hydroxylated m-HfO2(-111) with 2.3 terminal and 2.3 bridging OH groups per nm², gain peak (mostly the symmetric C-H stretch of CH3 bonded to O; the lower in wavenumber of 2 such) in the infrared difference spectrum (after less before, reacting groups only, field normal to the surface, 20 cm-1 line width) of the step O-H* + Hf(OMe)4 → O-Hf(OMe)3* + MeOH, 1.3 nm² per periodic cell
functional: r2SCAN+rVV10
remark: such values missed their lab check in r2SCAN+rVV10; the product may have lower forms
ν̃_harm: 2971 cm-1

free pair of neutral helium and zinc atoms, lowest potential curve found, separated-atom asymptote set to zero
functional: scalar-relativistic r2SCAN
remark: not checked against measurements
V(r = 0.6 Å): 79.61 eV
V(r = 0.7 Å): 48.77 eV
V(r = 0.8 Å): 30.30 eV
V(r = 0.9 Å): 19.14 eV
V(r = 1 Å): 12.38 eV
V(r = 1.1 Å): 8.259 eV

one H2 molecule on free-standing monolayer 1H-MoS2 with two S vacancies, one in each face and as close as they can be
functional: r2SCAN+rVV10
remark: the gas bonds to the opening on its way, and may stay there; the molecule splits and forms again on the way; the molecule can also react with the sheet
change in zero-point energy on going from the free gas to the transition state for passing through: 0.110 eV

SiO2(101) surface (α-cristobalite) bearing 4.9 OH/nm² as single silanols, reaction Zr-O-H* + Hf(NMe2)4 → Zr-O-Hf(NMe2)3* + HNMe2 (next cycle's ligand exchange; following O-H* + ZrCl4 → O-ZrCl3* + HCl and then O-ZrCl3* + H2O → O-ZrCl2(OH)* + HCl and then O-ZrCl2(OH)* + H2O → O-ZrCl(OH)2* + HCl and then O-ZrCl(OH)2* + H2O → O-Zr(OH)3* + HCl; the grafted Zr is bonded to one O and one OH of the surface), in-plane supercell area 1.63 nm²
functional: RPBE//r2SCAN+rVV10
remark: not checked against measurements
adsorption energy before reaction (negative if bound): 0.23 eV
reaction energy from separated reactants to separated products: -0.33 eV
reaction energy for the lowest-energy site found, between separated reactants and separated products: -0.53 eV
reaction energy ΔE, separated reactants → adsorbed products (before desorption): -0.70 eV
desorption energy of the gaseous product: 0.37 eV

Σ5 (210)[001] symmetric tilt grain boundary in fcc Ir, mode I loading normal to the GB, 0 K, lateral lattice clamped, bicrystal with 30 sites, narrowest span 3.9 Å, interboundary distance 13 Å, 450 eV cutoff
functional: RPBE
remark: not checked against measurements
last normal stress before it first gives way: 23.1 GPa

carbon-doped oxide (SiCOH) with one CH3 for every three Si (amorphous Si30C10O55H30 model), one HF molecule, most stable site in a single supercell, center 2.27 Å from the nearest unperturbed host atom, shortest guest–host distance d(H–O) = 1.67 Å
functional: r2SCAN on r2SCAN+rVV10 geometries
remark: not checked against measurements; the glass is a bond-switching model
energy of solution from the gas phase (negative if energetically favourable): -0.41 eV

Cl substituting for Al at the Σ5 (310)[001] symmetric tilt grain boundary in CsCl-type NiAl, one solute atom per 0.78 nm²
functional: r²SCAN
remark: not checked against measurements; the solute relaxes over 1 Å off that site
solute binding energy at the most stable site relative to a substitutional site in bulk NiAl, negative if bound: -2.09 eV

β-Si3N4(0001) terminated with 6.0 NH2/nm² and 6.0 NH/nm², etch step (*N)SiF3 + PF5(g) → *N(PF4) + SiF4(g) (PF5 breaking the last Si-N back bond; once the site has reacted with 2 HF; the site also has a dative bond), 1.50 nm² slab cell
functional: RPBE//r2SCAN+rVV10
remark: not checked against measurements; other bonds change too; the reference surface relaxed to a lower form
reaction energy from the separated reactants to the separated products: 0.14 eV